Simulation summary

Crystal, Space group, Case, Method, "Bond distance r_Ga–O (bond with the largest elongation, shear strain 0%) [Å]", "Bond distance r_Ga–O (bond with the largest elongation, shear strain 1.4%) [Å]", "Bond distance r_Ga–O (bond with the largest elongation, shear strain 3.5%) [Å]", "Bond distance r_Ga–O (bond with the largest elongation, shear strain 7%) [Å]", "Bond distance r_Ga–O (bond with the largest elongation, shear strain 10.5%) [Å]", "Bond distance r_Ga–O (bond with the largest elongation, shear strain 14%) [Å]"
monoclinic Ga2O3, C2/m, "β-gallia-type structure, axes b < c < a, β = 104°, in shear on (100) along [00-1], other stresses relaxed", r²SCAN, 2.016, 2.016, 2.016, 2.023, 2.038, 2.063